DFT results

## a-Al–Mg–O (28.6 at.% Al, 14.3 at.% Mg and 57.1 at.% O), interstitial C atom, ⟨…⟩ over sites
HSE06 results
remark: this method failed its lab check; a learned potential made the glass; often metastable
(+/2-) transition level above the valence band: 3.65 eV
(+/2-) transition level below the conduction band: 1.52 eV

## a-Al₀.₅₁Hf₀.₂₆Y₀.₂₃O₁.₆₃
r2SCAN+rVV10 results
remark: a learned potential made the glass
mean Born effective charge of aluminum: 2.83 e
mean Born effective charge of hafnium: 4.61 e
mean Born effective charge of oxygen: -2.15 e
mean Born effective charge of yttrium: 3.72 e

## amorphous La65Al35 oxide
r2SCAN+rVV10 results
remark: a learned potential made the glass
mean Born effective charge of aluminum: 2.64 e
mean Born effective charge of lanthanum: 3.99 e
mean Born effective charge of oxygen: -2.34 e

## amorphous silicon zirconium oxynitride (Zr/(Si+Zr) = 0.1, N/(N+O) = 0.76)
r2SCAN+rVV10 results
remark: a learned potential made the glass
mass density ρ_m: 3.26 g/cc

## a-In₀.₅Si₀.₃Zn₀.₂O₁.₅₅
r2SCAN+rVV10 results
remark: a learned potential made the glass
c_v (harmonic, 500 K): 0.532 J/(g K)
c_v (harmonic, 600 K): 0.553 J/(g K)

## a-Ge₀.₁₃As₀.₄₂Te₀.₂₅Se₀.₂
r2SCAN+rVV10 results
remark: a learned potential made the glass
high-frequency dielectric constant ε_∞: 12.5
total static dielectric constant: 18.5

## a-Zn₀.₃₅In₀.₃₃Ga₀.₃₂O₁.₃₂
r2SCAN+rVV10 results
remark: a learned potential made the glass
minimum thermal conductivity at 300 K (Cahill-Pohl model): 0.93 W m-1 K-1
Cahill–Pohl κ_min in the high-temperature limit: 1.0 W m-1 K-1
compressional wave velocity: 4.94 km s⁻¹
transverse sound velocity v_t: 2.57 km s⁻¹

## amorphous Si30Ge29Se22S19
r2SCAN+rVV10 results
remark: a learned potential made the glass
high-frequency dielectric constant ε_∞: 9.32
total static dielectric constant: 12.3

## amorphous aluminum silicon oxynitride (Si/(Al+Si) = 0.49, N/(N+O) = 0.43)
r2SCAN+rVV10 results
remark: a learned potential made the glass
c_v (harmonic, 100 K): 0.205 J/(g K)
c_v (harmonic, 150 K): 0.368 J/(g K)
c_v (harmonic, 200 K): 0.514 J/(g K)
c_v (harmonic, 250 K): 0.638 J/(g K)
c_v (harmonic, 300 K): 0.741 J/(g K)
c_v (harmonic, 400 K): 0.890 J/(g K)

## a-Ge₀.₁₇As₀.₃₁Te₀.₂₃Se₀.₂₉
r2SCAN+rVV10 results
remark: a learned potential made the glass
mean Born effective charge of arsenic: 0.73 e
mean Born effective charge of germanium: 2.18 e
mean Born effective charge of selenium: -1.43 e
mean Born effective charge of tellurium: -0.82 e

## a-Sn₀.₁₃Ge₀.₃₇Te₀.₂₉Se₀.₂₁
r2SCAN+rVV10 results
remark: a learned potential made the glass; its conductivities tend to be high
minimum thermal conductivity at 300 K (Cahill-Pohl model): 0.32 W m-1 K-1
Cahill–Pohl κ_min in the high-temperature limit: 0.33 W m-1 K-1
compressional wave velocity: 2.67 km s⁻¹
transverse sound velocity v_t: 1.47 km s⁻¹

## a-Si₀.₅₉Zn₀.₂₃Y₀.₁₁Na₀.₀₇O₁.₆₁
r2SCAN+rVV10 results
remark: a learned potential made the glass
high-frequency dielectric constant ε_∞: 2.62
total static dielectric constant: 6.84